trigonal CsCrOsO₆ (P312); r2SCAN; O 2p orbital occupancy per atom 4.8; DOS-weighted average of E − E_VBM over occupied O 2p states -3.81 eV